When Nb6ZnBi2 (P-62m) is calculated with DFT (r2SCAN), the mass density is 9.816 g/cm³, the mean nearest-neighbor separation is 2.687 Å, the lattice parameter a is 7.582 Å, the c-axis lattice parameter is 3.537 Å and the avg. 1NN shell distance (Nb site) is 3.043 Å.